DFT results

| Crystal | Case | Functional | Remark | Si 2p binding energy shift with respect to the average in the interior of defect-free silicon [eV] | Initial-state term of the Si 2p XPS chemical shift, measured from the mean peak position within the Si layer of the defect-free model [eV] | Total minus initial-state Si 2p binding energy shift, both relative to the interior average of the defect-free Si [eV] |
|---|---|---|---|---|---|---|
| Si(001) with an overlayer of SiO2 (model 3) | Si atom (bonded to 1 O at 1.64 Å and 3 Si at 2.30 to 2.37 Å; bonded to the added O; 0.8 Å into the Si from the interface) at a Si dangling bond (backed by three Si, a centre of the Pb family) with added OH (charge 0; 0.3 Å into the Si from the interface) in a stack | PBEsol ΔSCF on HSE06 geometries | atoms' shifts narrowly missed their lab check; one small model of the interface; includes a wider rearrangement of the stack; atoms move off their sites; the frozen core made Si's shifts 12% too large in test molecules | 0.47 | 0.06 | 0.41 |